First-principles data

Task: estimate the DFT-PBEsol result for Pt₂Pd₅ [C2/m] (-2% biaxial strain in the (001) plane).
Answer: calculated band gap 0.0 eV

Task: estimate the DFT-HSE06 result for Mg₄Sn₃S₇ [Imm2] (at 2 GPa).
Answer: calculated smallest valence-to-conduction band gap at the same k-point 1.044 eV

Task: estimate the DFT-PBEsol result for WCo₄Al₃ [I4/mmm].
Answer: transverse elastic wave velocity in the polycrystal 3.517 km s⁻¹ and Debye temperature derived from elastic moduli 511.0 K

Task: estimate the rSCAN result for YNi₄Si₆ [I4̄2m] (remark: doubtful: it includes the strain energy of another functional's geometry).
Answer: ΔE_f -0.4 eV atom⁻¹

Q: What does DFT-PBEsol give for Cs3ClBr2 [P-3m1]?
A: The atomic volume is 45 Å³/atom.

Task: estimate the DFT (LDA) result for Cs2TaOCl5 [I4mm].
Answer: directional harmonic mean hole mass ⟨1/m_h*⟩⁻¹ 1.325 m0

Task: estimate the TASK result for C₁₀H₇I₂NO₃S [P1̄] (remark: doubtful).
Answer: directional harmonic mean hole mass ⟨1/m_h*⟩⁻¹ 5.211 m0

Task: estimate the DFT-r2SCAN result for Na2MoF6 [P-31m] (-0.75% biaxial strain in the (10-10) plane).
Answer: total magnetic moment per atom 0.2 μB/atom